According to EAM (force field), palladium (Pd) in Fm-3m, no. 225 (uniaxial ε_[111] = +1.6%, ε<sub>⊥</sub> = 0) has an energy relative to the unstrained cell of 3.190 meV/atom and a uniaxial stress, positive in tension of 4.255 GPa.
According to GGA-PBEsol, La<sub>2</sub>Rh<sub>2</sub>Ag in P2/m, no. 10 ((001) biaxial strain, ε = +2.4%) (remark: doubtful: it relaxed to a cell whose proportions differ from the given one's by over 8%) has a volume of 23.4 Å³/atom.